Calculated properties

DFT-r2SCAN run on hexagonal SiC (silicon carbide) (P63mc, No. 186), vacancy on the Si sublattice at the C core of the 90° Shockley partial in the basal plane, 4H polytype, Burgers vector 1/3⟨1-100⟩, line along ⟨11-20⟩, glide plane (0001), core structure: glide set, with the single-period reconstruction, one defect per 12.3 Å of line (remark: this method missed its lab check in Si; may include the metastable core's own relaxation; a neighbour fills the vacancy at the core or in the bulk) finished: segregation energy from the bulk (charge state +1) to the dislocation core (charge state 0), Fermi level at mid-gap, sign chosen so that positive means attraction = 3.59 eV, E_b to the dislocation (q = +2, E_b > 0 attractive) = 3.02 eV, E_b to the dislocation (q = +1, E_b > 0 attractive) = 3.13 eV, E_b to the dislocation (q = 0, E_b > 0 attractive) = 4.02 eV
dielectric-dependent r2SCAN hybrid on r2SCAN geometries run on cubic GaAs (gallium arsenide) (F-43m, No. 216), sulfur on the arsenic site at the undissociated screw dislocation, Burgers vector 1/2⟨110⟩, line along ⟨110⟩, core structure: glide set, reconstructed with a double period, one defect per 16.0 Å of line (remark: the same calculation in r2SCAN missed its lab check in Si) finished: segregation energy from the bulk (charge state +1) to the dislocation core (charge state -1), Fermi level at mid-gap, sign chosen so that positive means attraction = 0.75 eV
dielectric-dependent r2SCAN hybrid on r2SCAN geometries run on cubic Si (silicon) (Fd-3m, No. 227), Cl interstitial at the Lomer dislocation, Burgers vector 1/2⟨110⟩, line along ⟨110⟩, glide plane (001), core structure: 5/7 ring, one defect per 15.4 Å of line (remark: the same calculation in r2SCAN missed its lab check; the crystal between the cell's cores is strongly sheared) finished: E_b to the dislocation (q = +1, E_b > 0 attractive) = 2.68 eV
dielectric-dependent r2SCAN hybrid on r2SCAN geometries run on hexagonal GaN (gallium nitride) (P63mc, No. 186), Sn substituting for Ga at an a-type threading edge dislocation (TED), Burgers vector 1/3⟨11-20⟩, line along [0001], glide plane (1-100), core structure: 5/7 ring, one defect per 10.4 Å of line (remark: the same calculation in r2SCAN missed its lab check in Si) finished: E_b to the dislocation (q = +1, E_b > 0 attractive) = 0.61 eV
DFT-PBEsol run on cubic Mo (molybdenum) (Im-3m, No. 229), titanium replacing molybdenum at the pure screw (1/2)⟨111⟩ dislocation, Burgers vector b = 1/2⟨111⟩, ξ = ⟨111⟩, linear defect density of 1 per 8.1 Å (remark: the same calculation in r2SCAN missed its lab check in other metals; only the best place tried, as it's hardly bound or is repelled) finished: E_b to the dislocation, positive if attractive = 0.01 eV
r2SCAN on PBEsol geometries run on cubic W (tungsten) (Im-3m, No. 229), substitutional Cu on the W site at the 1/2⟨111⟩ edge dislocation, dislocation with b = 1/2⟨111⟩ lying along ⟨112⟩ in the (110) slip plane, defect–image distance 7.7 Å along the line (remark: this method missed its lab check) finished: E_b to the dislocation, positive if attractive = 1.62 eV
r2SCAN on PBEsol geometries run on cubic Al (aluminum) (Fm-3m, No. 225), substitutional Co on the Al site at the 1/2⟨110⟩ edge dislocation, dislocation with b = 1/2⟨110⟩ lying along ⟨112⟩ in the (111) slip plane, defect–image distance 9.8 Å along the line (remark: this method missed its lab check) finished: E_b to the dislocation, positive if attractive = 0.39 eV